DFT results

Crystal, Space group, Method, Magnetic moment per atom [Bohr magnetons per atom]
V2Si3C3Sn2, P3m1, rev-vdW-DF2, 0.41
Ag2MnSiO5, P4/nmm, r2SCAN, 0.33